Simulation summary

Within r2SCAN meta-GGA, a neutral Cd-on-Te antisite in Cd3S2Te (P3m1) (24-atom cell) is found to have a mean outward shift of the defect site's first shell of neighbours of -0.002 Å and a largest shift of a host atom of 0.170 Å.

Neutral S on the Se site (S_Se) (site 1 of 6) in trigonal ordered In0.375Ga0.625Se0.75S0.25 (No. 156) (48 atoms per supercell) was studied in r2SCAN+D3(BJ), where its mean outward shift of the defect site's first shell of neighbours equals -0.031 Å and its largest shift of a host atom equals 0.033 Å.

Within DFT (PBEsol), a neutral vacancy on the P sublattice (V_P) in tetragonal Co4 P2 Zr1 (No. 136) (28 atoms per supercell) is found to have a mean outward shift of the defect site's first shell of neighbours of -0.040 Å and a largest shift of a host atom of 0.145 Å.

A neutral vacancy on the Ru sublattice (V_Ru) (6-fold site) in cubic Hf4 Ru7 Si6 (No. 229) (34 atoms per supercell) was studied in r2SCAN meta-GGA, where its mean outward shift of the defect site's first shell of neighbours equals 0.041 Å and its largest shift of a host atom equals 0.081 Å.

Within r2SCAN meta-GGA, a neutral vacancy on the O sublattice (V_O) in tetragonal Ba2 F2 Fe2 O1 S2 (No. 139) (36 atoms per supercell) is found to have a mean outward shift of the defect site's first shell of neighbours of -0.243 Å and a largest shift of a host atom of 0.243 Å.

A neutral vacancy on the Ti sublattice (V_Ti) (next to 7 Co and 7 Ti) in rhombohedral Co3 Ti4 (No. 148) (28 atoms per supercell) was studied in DFT (PBEsol), where its mean outward shift of the defect site's first shell of neighbours equals -0.188 Å and its largest shift of a host atom equals 2.415 Å.

Within r2SCAN meta-GGA, neutral vanadium on the Cr site (next to 8 Cr) in cubic Cr5 V3 (No. 229) (32 atoms per supercell) is found to have a mean outward shift of the defect site's first shell of neighbours of 0.024 Å and a largest shift of a host atom of 0.024 Å.

Within DFT (PBEsol), a neutral Rh-on-Yb antisite in YbRh2 (Fd-3m) (24-atom cell) is found to have a mean outward shift of the defect site's first shell of neighbours of -0.072 Å and a largest shift of a host atom of 0.134 Å.

Within r2SCAN meta-GGA, a neutral vacancy on the Rh sublattice (V_Rh) in tetragonal Ca2 Ge4 Pd3 Rh1 (No. 115) (40 atoms per supercell) is found to have a mean outward shift of the defect site's first shell of neighbours of -0.033 Å and a largest shift of a host atom of 0.084 Å.

A neutral vacancy on the Pt sublattice (V_Pt) (site 2 of 3) in triclinic Ni7 Pd1 Pt3 (No. 1) (33 atoms per supercell) was studied in r2SCAN meta-GGA, where its mean outward shift of the defect site's first shell of neighbours equals -0.061 Å and its largest shift of a host atom equals 0.094 Å.

A neutral vacancy on the As sublattice (V_As) in tetragonal As2 Ni4 Sc1 (No. 136) (28 atoms per supercell) was studied in r2SCAN meta-GGA, where its mean outward shift of the defect site's first shell of neighbours equals -0.082 Å and its largest shift of a host atom equals 0.510 Å.

Within r2SCAN+D3(BJ), a neutral Zr vacancy in ZrSnS2Te2 (P-3m1) (24-atom cell) is found to have a mean outward shift of the defect site's first shell of neighbours of 0.107 Å and a largest shift of a host atom of 1.781 Å.

Within DFT (PBEsol), a neutral Zn vacancy (site 4 of 8) in Zn2STe (P3m1) (48-atom cell) is found to have a mean outward shift of the defect site's first shell of neighbours of 0.097 Å and a largest shift of a host atom of 0.231 Å.

Within r2SCAN meta-GGA, a neutral Ta-on-Hf antisite (3-fold site) in Hf2Ta2C3 (R3m) (28-atom cell) is found to have a mean outward shift of the defect site's first shell of neighbours of -0.033 Å and a largest shift of a host atom of 0.036 Å.

A neutral vacancy on the S sublattice (V_S) (site 1 of 4) in monoclinic Cr5 K1 S8 (No. 12) (28 atoms per supercell) was studied in r2SCAN meta-GGA (remark: not the ground state), where its mean outward shift of the defect site's first shell of neighbours equals 0.068 Å and its largest shift of a host atom equals 0.236 Å.

A neutral Sc-on-Co antisite in Sc3Co2Pd (P4/mmm) (24-atom cell) was studied in r2SCAN meta-GGA, where its mean outward shift of the defect site's first shell of neighbours equals 0.121 Å and its largest shift of a host atom equals 0.146 Å.